We ran rev-vdW-DF2 on HCOOH coadsorbed with acac on Mo(110) (acac preadsorbed at 2.3 nm⁻²) (1.75 nm² cell, acac: acetylacetonate) (remark: the layer has a lower arrangement that the search missed) and found that its d(O_ads–Mo_surf), shortest is 2.15 angstrom, its d(C_ads–Mo_surf), shortest is 2.34 angstrom, its largest O-C bond length inside the adsorbate is 1.46 angstrom, its C-H bond length of the adsorbed species is 1.10 angstrom and its O-H bond length of the adsorbed species is 0.98 angstrom.
When a C substitutional on N neighboring a Zr substitutional on Al (CN–ZrAl) in AlN (aluminum nitride) (q = 0) is calculated with r²SCAN, the average Bader charge of 3 Al atoms 2.4 Å from the defect center is 2.37 e, the average Bader charge of 3 N atoms 2.5 Å from the defect center is -2.21 e, the average Bader charge of 6 N atoms 3.9 Å from the defect center is -2.40 e, the average Bader charge of 3 Al atoms 3.9 Å from the defect center is 2.40 e, the Bader atomic charge at a single Al site (distance to defect centre: 4.0 Å) is 2.40 e and the Bader atomic charge at a single Al site (distance to defect centre: 5.9 Å) is 2.40 e.
When an O atom (bonded to 3 Ga at 1.83 to 1.91 Å) (the highest in coupling of 5 such) in Ga2O3 (amorphous) (defect-free quenched configuration #5) is calculated with LAK on r2SCAN geometries (remark: such values missed their lab check; a learned potential made the glass), the electric quadrupole coupling constant C_Q of the O-17 nucleus is 6.06 MHz.
When Mg/Mo co-doped tetragonal ZrO2 (P42/nmc) with 3.12% Mg and 3.12% Mo on the cation sites (0 GPa, Zr30MgMoO64 quasirandom supercell, single configuration) is calculated with r2SCAN+rVV10, the average length of bonds to Mo is 1.799 angstrom.
We ran rev-vdW-DF2 on the reaction SiHCl3* → SiHCl2* + Cl* on Si-terminated Mo3Si(110) precovered with 8.9 Cl per nm² (1.35 nm² cell) (remark: this method missed its lab check on clean surfaces' barriers; the saddle has no imaginary mode on a rigid slab; the surface itself rearranges; the layer rearranges into a higher form than its reference, and a lower one may exist; DFT didn't follow the whole path; the saddle is mainly another motion than the bond's breaking) and found that its energy barrier for the surface reaction from the adsorbed initial state is 3.19 eV and its TS energy vs. gas-phase reactant is 2.89 eV.
When the surface reaction CH2CH(ads) + O(ads) → CH2C(ads) + OH(ads) on Rh(100) is calculated with rev-vdW-DF2 (remark: not checked against measurements), the ΔE of reaction with adsorbates at infinite separation is -0.38 eV.
When an O vacancy (charge +2; 3.0 Å into the amorphous Al2O3 from the interface; nearest its centre are O at 1.7 Å, Al at 2.1 Å and Al at 2.3 Å) in a stack of a-ZrO2/a-Al2O3 stack is calculated with PBEsol on HSE06 geometries (remark: atoms' shifts narrowly missed their lab check; one small model of the interface; includes a wider rearrangement of the stack), the initial-state Al 2p BE with the defect minus that without it, for one atom 2.9 Å from the defect center is 0.47 eV, the initial-state O 1s BE with the defect minus that without it, for one atom 3.0 Å from the defect center is 0.92 eV, the initial-state O 1s BE with the defect minus that without it, for one atom 3.3 Å from the defect center is 0.13 eV, the defect-induced ΔE_B(Al 2p) (initial state, one atom 3.4 Å from the defect center, lower of 2 distinct values there) is 0.19 eV and the defect-induced initial-state Al 2p binding-energy shift for one atom 3.4 Å from the defect center (higher-valued of 2 site types at that distance) is 0.31 eV.
We ran r²SCAN on Be on Ga's site next to interstitial H in zinc-blende GaSb in F-43m (charge 0, C3v symmetry, local vibrational mode: the 2nd highest of 4, 2-fold degenerate) (remark: less sure, as it changed much with one k-point) and found that its KE(defect Be)/KE(mode) is 0.94.
When the reaction 1/2 AlH3(N(CH3)3)(g) + 1/2 [Cu(Me-amd)]2(g) → Cu(s) + 1/2 AlH2(Me-amd)(g) + 1/2 HMe-amd(g) + 1/2 N(CH3)3(g) (HMe-amd: N,N'-dimethylacetamidine, Me-amd: N,N'-dimethylacetamidinate) is calculated with RPBE//rev-vdW-DF2 (remark: this method missed its lab check, putting depositions too far uphill), the reaction energy (electronic) is -0.96 eV, the Gibbs free energy of reaction at 200 °C and 1 bar partial pressure of each gas is -1.42 eV, the Gibbs free energy of reaction at 300 °C and 1 bar partial pressure of each gas is -1.52 eV and the Gibbs free energy of reaction at 400 °C and 1 bar partial pressure of each gas is -1.62 eV.
When CH3CH2O(ads) on CH2CHCH2-precovered Ir(111) with a CH2CHCH2 areal density of 2.9 × 10^14 cm⁻² (simulation cell of 1.03 nm² in the surface plane) is calculated with rev-vdW-DF2 (remark: the layer rearranges into a higher form than its reference, and a lower one may exist), the total net Bader charge summed over the adsorbate atoms is -0.42 e, the change in surface work function after adsorption is 0.29 eV and the highest harmonic vibrational frequency of the adsorbate is 3014 cm⁻¹.
When Lu-doped wurtzite GaN with Lu on 33.3% of cation sites (biaxially strained (0%) (0001) film, single Ga32Lu16N48 SQS, coherent polarization reversal through the layered hexagonal phase) is calculated with DFT-LDA (remark: the same calculation in r2SCAN+rVV10 missed its lab check; real films switch at far lower fields), the homogeneous-switching coercive field from the path's steepest slope, forward is 27.8 MV/cm and the backward-switching intrinsic E_c, from the steepest gradient of the energy–polarization path is 27.9 MV/cm.
We ran r²SCAN on a free-standing 1.86 nm thick (100) film of ScAl in Pm-3m (11 atomic layers, both faces Al-terminated, 300 K, current along [010], by projection on atomic spheres) and found that its relative contribution of atomic layer 1 from the top (aluminum) to the ballistic conductance is 2.7 %, its relative contribution of atomic layer 2 from the top (scandium) to the ballistic conductance is 17.1 %, its relative contribution of atomic layer 3 from the top (aluminum) to the ballistic conductance is 1.6 %, its relative contribution of atomic layer 4 from the top (scandium) to the ballistic conductance is 17.0 %, its relative contribution of atomic layer 5 from the top (aluminum) to the ballistic conductance is 1.7 % and its relative contribution of atomic layer 6 from the top (scandium) to the ballistic conductance is 19.8 %.
When the gas-phase reaction TiCl3F + HF → TiCl2F2 + HCl is calculated with ωB97X-D3(BJ), the Ti–Cl interatomic distance for the bond that reacts in the first reactant is 2.16 angstrom, the Mayer bond order (MBO) of the reactive Ti–Cl bond in the first reactant is 1.17, the q_Hirshfeld(Ti) in the first reactant is 0.52 e, the length of the reacting H–F bond in the second reactant is 0.93 angstrom and the BO_Mayer(H–F) of the reacting bond in reactant 2 is 0.97.
When a Si substitutional on Al neighboring a Si substitutional on Al (SiAl–SiAl) in alpha-alumina (charge +1, spin 1/2, about C1 symmetry, nucleus: Si with 6 O at 1.70 to 1.89 Å, part of the defect, 3.77 Å from the atom with the most spin) is calculated with HSE (remark: this charge is never the stable one; the isotropic part lacks core polarization), the ²⁹Si isotropic hyperfine coupling constant is -28.4 MHz and the ²⁹Si anisotropic hyperfine parameter b (with A∥ = a + 2b) is -1.19 MHz.
When substitutionally In-doped MgZnO2 (Pmc21), In_Mg on 3.12% of the Mg sites, 6.6×10²⁰ cm⁻³ (periodically doped ordered alloy, neutral impurities, r2SCAN cell parameters from before doping, excluding SOC) is calculated with TASK on r2SCAN geometries (remark: the same calculation in HSE06 missed its lab check), the optical effective mass along a of the undoped host in the rigid-band approximation at the same electron concentration is 0.446 mₑ, the Drude optical mass parallel to b for the undoped host bands rigidly filled with the same number of conduction electrons is 0.473 mₑ and the Drude effective mass in the c direction of the dopant-free host with the same number of electrons in rigid bands is 0.458 mₑ.
We ran r2SCAN on r2SCAN+rVV10 geometries on the adsorbed product of the step TiCl4 → TiCl3* + Cl* on bare Co(0001) surface (adsorption density 1.19 nm⁻²) (remark: the product may have lower forms) and found that its post-adsorption work function φ is 4.92 eV.
When a 5-layer stack of BN in Ab Bc Ab Ba Ab stacking (sites lettered from the bottom, anions in capitals) is calculated with rev-vdW-DF2 (remark: not checked against measurements; this method probably binds layers somewhat too strongly), the interlayer binding energy per van der Waals gap is 21.25 meV/Å^2.
When a Ga substitutional on Mg neighboring a Li substitutional on Mg (GaMg–LiMg) in MgO (magnesium oxide) (lowest formation energy configuration for each q) is calculated with HSE (remark: the pair may not be bound; not checked against measurements), the hydrostatic strain-induced shift in formation energy for charge state q = -2 at ΔV/V = -1.5%, with E_F at the valence band maximum is 255 meV, the hydrostatic strain-induced shift in formation energy for charge state q = -2 at ΔV/V = +1.5%, with E_F at the valence band maximum is -253 meV, the formation energy shift for q = -2 at E_F = E_V under -2% in-plane biaxial strain on (001), energetically preferred orientation is 347 meV, the formation energy shift for q = -2 at E_F = E_V under +2% in-plane biaxial strain on (001), energetically preferred orientation is -528 meV, the change in defect formation energy at -1% strain under uniaxial stress along [110] for charge state -2, most favorable orientation, Fermi level at the VBM is 33 meV and the change in defect formation energy at +1% strain under uniaxial stress along [110] for charge state -2, most favorable orientation, Fermi level at the VBM is -213 meV.
We ran rev-vdW-DF2 on Al_3 cluster on the hydroxylated (-111) surface of monoclinic HfO2 with 2.3 nm⁻² terminal OH and 2.3 nm⁻² bridging OH (no chemical reaction with the support) (remark: the same calculation in r2SCAN+rVV10 missed its lab check; rests on an intact structure that is metastable against reacting with the surface) and found that its energy change on going from the flat-lying to the heaped or upright form is 0.13 eV.
We ran r2SCAN+rVV10 on the band of the rock of CH3 bonded to C (mixed with the C-C stretch of CH3 bonded to C; the lower in wavenumber of 2 such; one mode per cell) at the reacting site before the step O-H* + O-SiH2(NEt2)* → (O)2SiH2* + HNEt2 (earlier: SiH2(NEt2)2 binds at O-H and loses NEt2 as HNEt2) on amorphous InGaZnO4 with a surface OH density of 6.9 nm⁻² (lateral cell size 1.2 nm²) (remark: not checked against measurements; one small patch, and a learned potential made the glass) and found that its IR band intensity per simulation cell (electric field along the surface normal) is 0.3 km/mol.
We ran r²SCAN on diffusion of the Cu vacancy along the coincidence interface of Al-terminated θ-CuAl2(001) with N-terminated WC-type TaN(0001) (near-coincidence 3:15 cell, rotated through 15°, TaN layer under 0.1% and -3.7% in-plane strain) (remark: this method missed its lab check; an idealized interface) and found that its defect formation energy at the boundary minus that of the same defect in bulk CuAl2 is -0.79 eV.
When Ti5Si3 in P63/mcm (Mn5Si3-type structure, in shear on (01-10) along [2-1-10], other stresses relaxed) is calculated with r²SCAN (remark: not checked against measurements; run without spin, though a magnetic state lies lower at the highest stress), the critical engineering shear strain at the stress peak is 28 %.
When an O atom (bonded to 1 In and 2 Ga at 1.85 to 2.27 Å) in amorphous indium gallium zinc oxide with an atomic ratio of In:Ga:Zn = 3:2:1 (defect-free quenched configuration #7) is calculated with r2SCAN with semicore states (remark: such values missed their lab check; a learned potential made the glass), the electric quadrupole coupling constant C_Q of the O-17 nucleus is 2.87 MHz.
We ran HSE on As replacing Ga near the interface between an Al2O3 overlayer and In0.5Ga0.5As(110) (9.1 Å toward the In0.5Ga0.5As interior from interface 2, at the lower (110) face of In0.5Ga0.5As against Al2O3, 4 As neighbour shell) (remark: one site in one model; this method missed its lab check) and found that its isotropic HFCC (75As) of the atom with the largest spin population, charge state +1 is 236.6 MHz.